r2SCAN shifted to the HSE06 gap run on rhombohedral CsRhF6 (R-3, no. 148) finished: direct absorption at 589 nm = 14 per μm
r2SCAN shifted to the HSE06 gap + spin-orbit coupling run on monoclinic YbTaF7 (P21/m, no. 11) finished: direct absorption at 589 nm = 0.00 per μm, efficiency of an ideal solar cell 0.5 μm thick by direct absorption = 20.4 %
r2SCAN shifted to the HSE06 gap run on orthorhombic KIrTeO6 (Imma, no. 74) finished: direct absorption at 589 nm = 50 per μm
r2SCAN+rVV10 shifted to the HSE06 gap run on triclinic C40H24F4N2O8Rh2 (P-1, no. 2) finished: direct absorption at 589 nm = 17 per μm
r2SCAN+rVV10 shifted to the HSE06 gap run on monoclinic AgPuBr6 (C2/m, no. 12) finished: direct absorption at 589 nm = 13 per μm
r2SCAN shifted to the HSE06 gap run on trigonal Cs3KAg2F9 (P-3m1, no. 164) finished: direct absorption at 589 nm = 46 per μm
r2SCAN+rVV10 shifted to the HSE06 gap run on trigonal NdSmGeBr2 (P3m1, no. 156) (remark: 4f levels left out) finished: direct absorption at 589 nm = 33 per μm, efficiency of an ideal solar cell 0.5 μm thick by direct absorption = 8.6 %
r2SCAN+rVV10 shifted to the HSE06 gap run on orthorhombic SnSe (tin(II) selenide) (Cmcm, no. 63) finished: direct absorption at 589 nm = 7.5 per μm
r2SCAN shifted to the HSE06 gap run on monoclinic Ag2V2O7 (C2/m, no. 12) finished: direct absorption at 589 nm = 46 per μm, efficiency of an ideal solar cell 0.5 μm thick by direct absorption = 21.6 %
r2SCAN shifted to the HSE06 gap run on Rb3Sr2PtO6 (C2/m) finished: direct absorption at 589 nm = 1.6 per μm
r2SCAN shifted to the HSE06 gap run on monoclinic AgTcO4Br (C2/m, no. 12) finished: direct absorption at 589 nm = 60 per μm
r2SCAN+rVV10 shifted to the HSE06 gap run on monoclinic BiCl (bismuth monochloride) (C2/m, no. 12) finished: direct absorption at 589 nm = 10 per μm
r2SCAN+rVV10 shifted to the HSE06 gap run on orthorhombic ordered ZrI1.5Cl1.5 (Amm2, no. 38) finished: direct absorption at 589 nm = 14 per μm
r2SCAN+U shifted to the HSE06 gap run on SrMn3(BO3)4 (C2) finished: direct absorption at 589 nm = 15 per μm
r2SCAN shifted to the HSE06 gap run on monoclinic Ca2AgNpO6 (C2/m, no. 12) finished: direct absorption at 589 nm = 54 per μm
r2SCAN+rVV10 shifted to the HSE06 gap run on HgNbI6 (C2/m) finished: direct absorption at 589 nm = 33 per μm
r2SCAN shifted to the HSE06 gap run on triclinic AgAuBr2F3 (P-1, no. 2) finished: direct absorption at 589 nm = 29 per μm
r2SCAN+U shifted to the HSE06 gap run on Li3Nb2VO6 (C2/m) finished: direct absorption at 589 nm = 35 per μm
r2SCAN+U+rVV10 shifted to the HSE06 gap run on trigonal RbSnVCl6 (P312, no. 149) finished: direct absorption at 589 nm = 11 per μm
r2SCAN+rVV10 shifted to the HSE06 gap run on triclinic LiSeBr4 (P-1, no. 2) finished: direct absorption at 589 nm = 7.6 per μm
r2SCAN+rVV10 shifted to the HSE06 gap run on monoclinic K3UV2Se6 (C2/m, no. 12) finished: direct absorption at 589 nm = 25 per μm
r2SCAN+rVV10 shifted to the HSE06 gap run on monoclinic ScPaBr6 (C2/m, no. 12) finished: direct absorption at 589 nm = 10 per μm
r2SCAN+U shifted to the HSE06 gap run on triclinic Li3V2(HPO4)2(PO4)2 (P1, no. 1) finished: direct absorption at 589 nm = 7.9 per μm
r2SCAN+U shifted to the HSE06 gap run on ilvaite (CaFe3Si2O8(OH)) (Pnma, no. 62) finished: direct absorption at 589 nm = 18 per μm